Simulation summary

| Formula | Symmetry | Case | Method | Electronic DOS in a window of about ±0.2 eV centered on the Fermi energy [states/eV per atom] | Fermi velocity averaged over the Fermi surface [10⁵ m/s] |
|---|---|---|---|---|---|
| SnCuRuTi | I-4m2, no. 119 | - | LDA (VWN) | 1.012 | 1.743 |
| Ta2MoIr | Fm-3m | on the lattice of Ta2NbIr | WC | 0.767 | 4.141 |